Q: What does PBEsol on HSE06 geometries give for tin on the hafnium site paired with titanium on the hafnium site in monoclinic HfO2 (charge +1, spin 1/2, about C1 symmetry, nucleus: Ti with 7 O at 1.89 to 2.24 Å, part of the defect, 2.06 Å from the atom with the most spin) (remark: not checked against measurements)?
A: The quadrupole coupling eQVzz/h of ⁴⁷Ti is 11.0 MHz.